Calculated properties

We ran LAK on r2SCAN geometries on a Ga atom (neighbours O at 1.81, 1.84 and 1.87 Å; H at 1.62 Å; nearest metal Zn at 3.13 Å; 1.6 Å from the defect) at an O vacancy holding one H (charge +1; as H on metal; the missing O was bonded to 1 In, 1 Ga and 1 Zn; nearest metals Ga at 1.6 Å, Zn at 2.1 Å, In at 2.5 Å, Zn at 3.0 Å and In at 3.6 Å) in low-density amorphous InGaZnO4 (5.24 g/cm³) (remark: such values missed their lab check; a learned potential made the glass; the sign means little, as η is near 1) and found that its ⁷¹Ga quadrupole coupling constant (C_Q) is 12.5 MHz and its η (EFG) is 0.99.